First-principles data

an O vacancy holding one H in amorphous In-Ge oxide (In:Ge = 5:1) (mean over sites) was studied in HSE06 (relaxed in HSE06) (remark: a learned potential made the glass; not checked against measurements; leaves out levels buried in the valence band, so may be too shallow; some of its traps are shallow in r2SCAN, and may ionise in a larger cell), where its filled Kohn-Sham defect level relative to the conduction band minimum, charge -1 equals -0.76 eV.
an O vacancy with one H inside, in amorphous InSnO (cation ratio In:Sn = 1:1) (mean value over the sites) was studied in HSE06 (relaxed in HSE06) (remark: a learned potential made the glass; not checked against measurements; leaves out levels buried in the valence band, so may be too shallow; some of its traps are shallow in r2SCAN, and may ionise in a larger cell), where its filled Kohn-Sham defect level relative to the conduction band minimum, charge -1 equals -0.67 eV.
Within DD-PBE0, interstitial H in non-crystalline In-Al oxide of metal ratio In:Al = 2:1 (mean value over the sites) (remark: a learned potential made the glass; not checked against measurements; leaves out levels buried in the valence band, so may be too shallow; some of its traps are shallow in r2SCAN, and may ionise in a larger cell) is found to have an occupied Kohn–Sham defect level relative to the CBM, q = -1, hydroxyl beside two trapped electrons of -1.51 eV.
V_O in a-In-Ga-Mg-O (In:Ga:Mg = 1:1:1) (mean for 4 oxygen sites, each surrounded by 1 In, 1 Ga and 1 Mg) was studied in HSE (remark: a learned potential made the glass; probably too shallow; leaves out levels buried in the valence band), where its filled Kohn-Sham defect level relative to the conduction band minimum, charge 0 equals -1.63 eV.